second intermediate of Si–Ge bond scission in Si(GeH3)2(OH)–GeH3 (SiGe cluster model) by OH⁻ plus N(CH3)4⁺ in aqueous solution, 3 further explicit waters, etchant at 1 mol/L, its parts already together, associative path; at this point: with the bond broken and a new group on the center / ωB97M-V/SMD//B3LYP-D4 / intrinsic atomic orbital partial charge on the central silicon atom: 1.13 e / IAO charge q(Ge) of the leaving atom: -0.39 e
the second intermediate in the aqueous cleavage of the Si-Si bond of Si(OH)3-SiH2PH2 (a cluster model of phosphorus-doped silicon) by water, 3 further explicit waters, in pure water, associative path; at this point: with the bond broken and a new group on the center / ωB97M-V/SMD//B3LYP-D4 / intrinsic atomic orbital partial charge on the central silicon atom: 1.95 e / IAO charge q(Si) of the leaving atom: -0.16 e